First-principles data

Task: estimate the r2SCAN result for a (102) slab of Co5Si (Pmmn, orthorhombic) (top layer Co5Si, then Co5Si).
Answer: work function Φ 4.96 eV

Task: estimate the r2SCAN result for a (100) slab of Mg4RhPd (P4/mmm, tetragonal) (top layer a half-occupied layer of Mg2Rh, then Mg2Pd).
Answer: work function Φ 3.56 eV

Q: What does r2SCAN give for a (110) slab of Sr2CaAg2 (P4/mbm, tetragonal) (top layer Sr, then Ag)?
A: The work function Φ is 2.83 eV.

Q: What does r2SCAN+rVV10 give for a (001) slab of Ba2AgAu4Sb3 (P-4m2, tetragonal) (top layer a half-occupied layer of Au, then Sb)?
A: The work function Φ is 4.89 eV.

Q: What does r2SCAN give for a (001) slab of NdRu2Ge2 (I4/mmm, tetragonal) (top layer Nd, then Ge)?
A: The work function Φ is 2.17 eV.

Q: What does r2SCAN give for a (001) slab of ordered SrIn0.5Ga3.5 (P-4m2, tetragonal) (top layer a half-occupied layer of Sr, then Ga and InGa)?
A: The work function Φ is 2.96 eV.

Task: estimate the r2SCAN result for a (001) slab of Sc4Mg3Ga (P4/mmm, tetragonal) (top layer Mg, then Sc).
Answer: work function Φ 3.42 eV

Task: estimate the r2SCAN result for the (210) surface of Hf3ZrBN3 (Pm-3m) (ending in HfB (out of Hf2BN) over HfZrN2).
Answer: work function Φ 3.78 eV